At the SOGGA level, ErSeF (P4/nmm) (remark: doubtful: it includes the strain energy of another functional's geometry) shows a formation enthalpy of -2.71 eV/atom.